crystal & case & functional & remark & adsorption energy before reaction (negative if bound) [eV] & reaction energy (from the separated reactants to the separated products) [eV] & reaction energy (from the separated reactants to the separated products, at the best site found) [eV] & reaction energy (from the separated reactants to the adsorbed products, before desorption) [eV] & desorption energy of the gaseous product [eV] \\
\hline
α-cristobalite SiO2(101) slab with 4.9 single Si–OH groups per square nanometer of surface & reaction O-H* + Ge(OMe)4 → O-Ge(OMe)3* + MeOH (first ligand exchange), A_cell = 1.63 nm² & rev-vdW-DF2//r2SCAN+rVV10 & not checked against measurements & -1.06 & -0.68 & -0.75 & -1.23 & 0.55 \\